1. diamond cubic Si in Fd-3m, Zn on Si's site next to Zn on Si's site, charge +1, spin 1/2, about C2h symmetry, nucleus: Si with 3 Si at 2.33 to 2.36 Å and 1 Zn at 2.41 Å, 4.05 Å from the atom with the most spin, mean of 4 alike: HSE (remark: probably depends on the cell's size; sensitive to the k-mesh) spin density integrated over the atom's Voronoi cell 0.037 electrons, Ns↑ − Ns↓ in the atom's PAW sphere 0.001 electrons, atomic p spin population ρp (PAW sphere) 0.016 electrons, d-orbital spin population in the atom's PAW sphere 0.001 electrons
2. 4H-SiC in P63mc, (B_Si–O_i) defect complex, 4H polytype, charge 0, spin 1/2, on the hexagonal site of Si, about C1 symmetry, nucleus: Si with 4 C at 1.87 to 1.89 Å, 4.52 Å from the atom with the most spin: r²SCAN on HSE06 geometries spin density integrated over the atom's Voronoi cell 0.009 electrons
3. alpha-quartz SiO2, (Mg_Si–N_O) defect complex, charge +2, spin 1/2, about C1 symmetry, nucleus: Si with 4 O at 1.59 to 1.70 Å, 2.71 Å from the atom with the most spin: PBEsol on HSE06 geometries spin density integrated over the atom's Voronoi cell 0.006 electrons
4. monoclinic HfO2, Cu_Hf, charge 0, spin 1/2, about C1 symmetry, nucleus: Cu with 4 O at 1.81 to 1.89 Å, part of the defect, 3.06 Å from the atom with the most spin: PBEsol on HSE06 geometries (remark: a lower, rearranged state exists) spin density integrated over the atom's Voronoi cell 0.004 electrons
5. diamond-cubic Ge, V_Ge, at the measured lattice, charge -1, spin 1/2, about Cs symmetry, nucleus: Ge with 4 Ge at 2.46 to 2.53 Å, 5.75 Å from the atom with the most spin: PBEsol on HSE06 geometries (remark: probably depends on the cell's size; sensitive to the k-mesh) spin density integrated over the atom's Voronoi cell 0.023 electrons
6. cubic GaAs, V_Ga, charge -1, spin 1, about C3v symmetry, nucleus: Ga with 4 As at 2.45 to 2.46 Å, 4.86 Å from the atom with the most spin, mean of 3 alike: HSE (remark: probably depends on the cell's size) spin density integrated over the atom's Voronoi cell -0.001 electrons, Ns↑ − Ns↓ in the atom's PAW sphere -0.001 electrons, atomic p spin population ρp (PAW sphere) -0.002 electrons, d-orbital spin population in the atom's PAW sphere 0.001 electrons
7. 3C-GaP, Ga_i, charge 0, spin 1/2, about Cs symmetry, nucleus: Ga with 3 P at 2.30 to 2.43 Å and 1 Ga at 2.67 Å, part of the defect and with the most spin: r²SCAN on HSE06 geometries (remark: this charge is never the stable one; the state is in doubt) spin density integrated over the atom's Voronoi cell 0.350 electrons
8. hexagonal La2O3, V_O, charge -1, spin 1/2, on the O site with 6 La at a mean 2.73 Å, about C3v symmetry, nucleus: La with 7 O at 2.31 to 2.75 Å, 3.98 Å from the atom with the most spin, mean of 3 alike: r²SCAN on HSE06 geometries (remark: this charge is never the stable one; the defect's images may have set the spin's place) spin density integrated over the atom's Voronoi cell 0.007 electrons
9. monoclinic InGaZnO4 in P2/m, (Al_Ga–F_i) defect complex, Ga and Zn ordered in rows, charge 0, spin 1/2, about C1 symmetry, nucleus: F with 1 Al at 1.78 Å and 2 Zn at 1.97 to 2.13 Å, part of the defect, 2.18 Å from the atom with the most spin: PBEsol on HSE06 geometries spin density integrated over the atom's Voronoi cell 0.052 electrons
10. zinc-blende SiGe, (C_Si–V_Si) defect complex, an ordered alloy, charge +1, spin 1/2, about Cs symmetry, nucleus: Si with 4 Ge at 2.39 to 2.47 Å, 2.47 Å from the atom with the most spin, mean of 2 alike: DD-PBE0 on HSE06 geometries (remark: sensitive to the k-mesh) spin density integrated over the atom's Voronoi cell 0.035 electrons
11. monoclinic ZrO2 in P21/c, (V_O–H_i) defect complex, charge -2, spin 1/2, on the O site with 4 Zr at a mean 2.21 Å, about C1 symmetry, nucleus: Zr with 6 O at 2.08 to 2.27 Å, 3.44 Å from the atom with the most spin: r²SCAN on HSE06 geometries spin density integrated over the atom's Voronoi cell 0.126 electrons
12. β-Si3N4, S_N, charge -2, spin 1/2, on the N site with 3 Si at a mean 1.74 Å, about C1 symmetry, nucleus: Si with 4 N at 1.69 to 1.75 Å, 5.46 Å from the atom with the most spin: HSE (remark: this charge is never the stable one) spin density integrated over the atom's Voronoi cell 0.005 electrons, Ns↑ − Ns↓ in the atom's PAW sphere 0.002 electrons, atomic p spin population ρp (PAW sphere) 0.002 electrons